Computed values

We ran DFT-PBEsol on RbMgAuTe2 in No. 119 and found that its theoretical density is 6.215 g/cm³, its average distance from each atom to its closest neighbor is 3.016 angstrom, its unit-cell parameter a is 4.424 angstrom, its c-axis length is 15.35 angstrom and its average distance from the Au site to its 8 nearest neighbors is 2.980 angstrom.